* Bi1 Er1 O9 W2 [No. 62]: r²SCAN field gradient Vzz (Bi) -39.0 ×10²¹ V/m², field gradient's asymmetry (Bi) 0.45, quadrupole coupling size (Bi) 398 MHz, highest NQR line (Bi) 65.3 MHz
* Ba1 Ca1 Ga1 Ge1 [No. 38]: r²SCAN states at the Fermi level per eV per atom of its element (Ba 5d) 0.31, states at the Fermi level per eV per atom of its element (Ca 3d) 0.31, states at the Fermi level per eV per atom of its element (Ga 4s) 0.015, states at the Fermi level per eV per atom of its element (Ga 4p) 0.42, states at the Fermi level per eV per atom of its element (Ge 4s) 0.006, states at the Fermi level per eV per atom of its element (Ge 4p) 0.20
* Hf2Co2In [Immm]: r²SCAN mean spins with what they induce (Co) 0.77 μB
* Co1 Pt6 Rh2 [No. 69]: r²SCAN site moments (Co) 2.36 μB, site moments (Rh) 0.90 μB
* Ag1 Cd1 Cs1 Te2 [No. 119]: r2SCAN+rVV10 volume 33.1 Å³ per atom
* Au1 Co4 Nb1 [No. 216]: r²SCAN permittivity at 633 nm (ε1) -2.6, permittivity at 633 nm (ε2) 25
* B2 Li4 O6 V1 [No. 58]: r2SCAN+U calculated band gap 3.15 eV
* Sc1 Ti3 [No. 194]: r²SCAN mean Bader basin volume (Sc) 12.9 Å³, mean Bader basin volume (Ti) 20.8 Å³
* Ag1 Au2 [No. 63]: r²SCAN mean Bader basin volume (Ag) 15.4 Å³, mean Bader basin volume (Au) 18.4 Å³
* Zn3Sn2O7 [Cmc21]: r²SCAN electrons per atom (filled shells, Zn 3d) 9.9, band centre from the valence band top (filled shells, Zn 3d) -4.30 eV, electrons per atom (filled shells, Sn 5s) 0.6, band centre from the valence band top (filled shells, Sn 5s) -6.60 eV, electrons per atom (filled shells, Sn 5p) 0.9, band centre from the valence band top (filled shells, Sn 5p) -4.11 eV
* Al8 Fe4 Zr1 [No. 139]: r²SCAN field gradient Vzz (Zr) 1.90 ×10²¹ V/m², field gradient's asymmetry (Zr) 0.00, quadrupole coupling size (Zr) 8.09 MHz, highest NQR line (Zr) 2.43 MHz, field gradient Vzz (Fe) -2.58 ×10²¹ V/m², field gradient's asymmetry (Fe) 0.23
* C2 Ca1 O6 Zn1 [No. 148]: r²SCAN mean Bader basin volume (Ca) 11.9 Å³, mean Bader basin volume (Zn) 8.7 Å³, mean Bader basin volume (C) 3.1 Å³, mean Bader basin volume (O) 13.4 Å³
* I6 Na3 Pu1 [No. 5]: r2SCAN+rVV10 net moment 0.00 μB per atom
* Al1 Pt2 Zn1 [No. 139]: r²SCAN mean Bader basin volume (Pt) 20.7 Å³, mean Bader basin volume (Zn) 10.2 Å³, mean Bader basin volume (Al) 5.2 Å³
* Sr2AgAu3Sn4 [P-4m2]: r²SCAN calculated band gap 0.00 eV
* PdAu3 [Pmmn]: r²SCAN absorption of a small sphere in water (400 to 700 nm) 21 μm²/μm³, absorption of a small sphere in water (700 to 1350 nm) 6.2 μm²/μm³